{"compound": "Mg2SSe", "space_group": "P-4m2", "method": "GW (G0W0@LDA)", "calculated direct gap Eg,dir [eV]": 4.090}
{"compound": "GaAl2P3", "space_group": "I-4m2", "system": "+1% biaxial strain in the (100) plane", "method": "DFT (LDA)", "calculated direct gap Eg,dir [eV]": 1.656}